{"formula": "padmaite (BiPdSe)", "xc": "DFT (r2SCAN)", "4p-projected electron count per Se site in the occupied bands": 4.5, "centroid of the occupied Se 4p PDOS (EF = 0) [eV]": -3.45}